First-principles data

crystal  space group  case  theory  remark  result
Ag<sub>2</sub>GaAlO<sub>4</sub>  P-3m1  -  r²SCAN  -  largest eigenvalue of κ<sub>lat</sub> (r2SCAN, phonon BTE, T = 300 K) 28.24 W m⁻¹ K⁻¹
Mg<sub>4</sub>CdS<sub>5</sub>  I-4m2  -  r²SCAN  -  largest eigenvalue of κ<sub>lat</sub> (r2SCAN, phonon BTE, T = 300 K) 15.07 W m⁻¹ K⁻¹
orthorhombic PrGaO<sub>3</sub>  -  -  r²SCAN  -  largest eigenvalue of κ<sub>lat</sub> (r2SCAN, phonon BTE, T = 300 K) 6.49 W m⁻¹ K⁻¹
CaTeO3  R-3  -  r²SCAN  -  largest eigenvalue of κ<sub>lat</sub> (r2SCAN, phonon BTE, T = 300 K) 2.01 W m⁻¹ K⁻¹
AgMg<sub>2</sub>AlTe<sub>4</sub>  I-42m  -  r²SCAN  -  largest eigenvalue of κ<sub>lat</sub> (r2SCAN, phonon BTE, T = 300 K) 2.92 W m⁻¹ K⁻¹
delafossite CuGaO<sub>2</sub>  -  -  r²SCAN  -  largest eigenvalue of κ<sub>lat</sub> (r2SCAN, phonon BTE, T = 300 K) 43.79 W m⁻¹ K⁻¹
LiZnBO<sub>3</sub>  Cc  -  r²SCAN  -  largest eigenvalue of κ<sub>lat</sub> (r2SCAN, phonon BTE, T = 300 K) 6.10 W m⁻¹ K⁻¹
Zn<sub>2</sub>Ga<sub>2</sub>O<sub>5</sub>  R3m  -  r²SCAN  -  largest eigenvalue of κ<sub>lat</sub> (r2SCAN, phonon BTE, T = 300 K) 10.80 W m⁻¹ K⁻¹
SrLaMgTaO6  Pc  -  r²SCAN  -  largest eigenvalue of κ<sub>lat</sub> (r2SCAN, phonon BTE, T = 300 K) 3.76 W m⁻¹ K⁻¹
SrSc<sub>2</sub>O<sub>4</sub>  Cmcm  -  r²SCAN  -  largest eigenvalue of κ<sub>lat</sub> (r2SCAN, phonon BTE, T = 300 K) 11.27 W m⁻¹ K⁻¹
Mg<sub>4</sub>CdSe<sub>5</sub>  P3m1  -  r²SCAN  -  largest eigenvalue of κ<sub>lat</sub> (r2SCAN, phonon BTE, T = 300 K) 10.94 W m⁻¹ K⁻¹
ZnInON  Pca2<sub>1</sub>  -  r²SCAN  -  largest eigenvalue of κ<sub>lat</sub> (r2SCAN, phonon BTE, T = 300 K) 27.45 W m⁻¹ K⁻¹
CdBe2Te3  Cc  -  r²SCAN  -  largest eigenvalue of κ<sub>lat</sub> (r2SCAN, phonon BTE, T = 300 K) 8.05 W m⁻¹ K⁻¹
MgZrO<sub>3</sub>  R-3  temperature: 300  r²SCAN  -  largest eigenvalue of κ<sub>lat</sub> (r2SCAN, phonon BTE, T = 300 K) 9.28 W m⁻¹ K⁻¹; average LTC at 300 K excluding isotope scattering, from r2SCAN Boltzmann transport calculations 9.07 W m⁻¹ K⁻¹; Γ<sub>4ph</sub>/Γ<sub>total</sub> of heat-carrying phonons at 300 K (r2SCAN, BTE) 4.5 %; phonon mean free path at which the normalized cumulative κ<sub>L</sub> reaches 0.5 (BTE with r2SCAN, T = 300 K) 61.8 nm; lattice thermal conductivity κ<sub>a</sub> at 300 K from r2SCAN BTE calculations 8.76 W m⁻¹ K⁻¹; κ<sub>L</sub> along b at 300 K (r2SCAN, phonon BTE) 8.76 W m⁻¹ K⁻¹
KGaSb<sub>4</sub>  Pnma  -  r²SCAN+rVV10  -  largest eigenvalue of κ<sub>lat</sub> (r2SCAN, phonon BTE, T = 300 K) 3.37 W m⁻¹ K⁻¹; increase in lattice thermal conductivity on isotopic purification at 300 K (dispersion-corrected r2SCAN) 1.42 %
CdBr2  P63mc  -  r²SCAN+rVV10  -  largest eigenvalue of κ<sub>lat</sub> (r2SCAN, phonon BTE, T = 300 K) 2.33 W m⁻¹ K⁻¹
AgZn<sub>2</sub>InTe<sub>4</sub>  I-42m  -  r²SCAN  -  largest eigenvalue of κ<sub>lat</sub> (r2SCAN, phonon BTE, T = 300 K) 3.85 W m⁻¹ K⁻¹; r2SCAN gain in phonon thermal conductivity at 300 K with all elements monoisotopic 0.83 %
Cu2MgSiSe2S2  C2  -  r²SCAN  -  largest eigenvalue of κ<sub>lat</sub> (r2SCAN, phonon BTE, T = 300 K) 4.87 W m⁻¹ K⁻¹
BaZnOS  Cmcm  -  r²SCAN  -  largest eigenvalue of κ<sub>lat</sub> (r2SCAN, phonon BTE, T = 300 K) 4.09 W m⁻¹ K⁻¹; r2SCAN gain in phonon thermal conductivity at 300 K with all elements monoisotopic 0.7 %
Sr<sub>6</sub>HfSe<sub>8</sub>  Fm-3m  -  r²SCAN  -  largest eigenvalue of κ<sub>lat</sub> (r2SCAN, phonon BTE, T = 300 K) 3.34 W m⁻¹ K⁻¹
orthorhombic ZnSiN<sub>2</sub>  Pna2<sub>1</sub>  -  r²SCAN  -  largest eigenvalue of κ<sub>lat</sub> (r2SCAN, phonon BTE, T = 300 K) 59.99 W m⁻¹ K⁻¹
CuZn<sub>2</sub>AlTe<sub>4</sub>  I-42m  -  r²SCAN  -  largest eigenvalue of κ<sub>lat</sub> (r2SCAN, phonon BTE, T = 300 K) 11.27 W m⁻¹ K⁻¹
MgGaAlSe<sub>4</sub>  I-4  -  r²SCAN+rVV10  -  largest eigenvalue of κ<sub>lat</sub> (r2SCAN, phonon BTE, T = 300 K) 9.36 W m⁻¹ K⁻¹
Cu<sub>2</sub>BeGeTe<sub>4</sub>  I-42m  temperature: 300  r²SCAN+rVV10  without scattering by electrons  largest eigenvalue of κ<sub>lat</sub> (r2SCAN, phonon BTE, T = 300 K) 15.58 W m⁻¹ K⁻¹; average LTC at 300 K excluding isotope scattering, from r2SCAN Boltzmann transport calculations 15.32 W m⁻¹ K⁻¹; lattice thermal conductivity κ<sub>a</sub> at 300 K from r2SCAN BTE calculations 15.58 W m⁻¹ K⁻¹; κ<sub>L</sub> along b at 300 K (r2SCAN, phonon BTE) 15.58 W m⁻¹ K⁻¹; c-axis phonon thermal conductivity κ<sub>ph</sub> at T = 300 K (Boltzmann transport equation, r²SCAN meta-GGA) 13.23 W m⁻¹ K⁻¹
ZnGeO<sub>3</sub> ilmenite  -  -  r²SCAN  -  largest eigenvalue of κ<sub>lat</sub> (r2SCAN, phonon BTE, T = 300 K) 10.81 W m⁻¹ K⁻¹
SrAl<sub>4</sub>O<sub>7</sub>  C2/c  -  r²SCAN  -  largest eigenvalue of κ<sub>lat</sub> (r2SCAN, phonon BTE, T = 300 K) 10.95 W m⁻¹ K⁻¹
Ba2(CN2)F2  Cmce  temperature: 300  r²SCAN  -  largest eigenvalue of κ<sub>lat</sub> (r2SCAN, phonon BTE, T = 300 K) 2.87 W m⁻¹ K⁻¹; average LTC at 300 K excluding isotope scattering, from r2SCAN Boltzmann transport calculations 2.53 W m⁻¹ K⁻¹; Γ<sub>4ph</sub>/Γ<sub>total</sub> of heat-carrying phonons at 300 K (r2SCAN, BTE) 17.5 %; phonon mean free path at which the normalized cumulative κ<sub>L</sub> reaches 0.5 (BTE with r2SCAN, T = 300 K) 25.0 nm; lattice thermal conductivity κ<sub>a</sub> at 300 K from r2SCAN BTE calculations 1.92 W m⁻¹ K⁻¹; κ<sub>L</sub> along b at 300 K (r2SCAN, phonon BTE) 2.79 W m⁻¹ K⁻¹
zircon-type LuAsO<sub>4</sub>  -  -  r²SCAN  -  largest eigenvalue of κ<sub>lat</sub> (r2SCAN, phonon BTE, T = 300 K) 12.46 W m⁻¹ K⁻¹
Cu<sub>2</sub>Al<sub>2</sub>SeS<sub>3</sub>  C2  -  r²SCAN  -  largest eigenvalue of κ<sub>lat</sub> (r2SCAN, phonon BTE, T = 300 K) 6.74 W m⁻¹ K⁻¹
hexagonal YGaO<sub>3</sub>  P6<sub>3</sub>cm  -  r²SCAN  -  largest eigenvalue of κ<sub>lat</sub> (r2SCAN, phonon BTE, T = 300 K) 14.72 W m⁻¹ K⁻¹
SrSnS<sub>3</sub>  Pnma  -  r²SCAN+rVV10  -  largest eigenvalue of κ<sub>lat</sub> (r2SCAN, phonon BTE, T = 300 K) 4.08 W m⁻¹ K⁻¹
chalcopyrite BeSiAs<sub>2</sub>  -  -  r²SCAN  -  largest eigenvalue of κ<sub>lat</sub> (r2SCAN, phonon BTE, T = 300 K) 124.75 W m⁻¹ K⁻¹; bulk-normalised phonon thermal conductivity κ<sub>ph</sub>/κ<sub>ph</sub>,bulk at grain size d = 50 nm and T = 300 K (r2SCAN) 14.6 %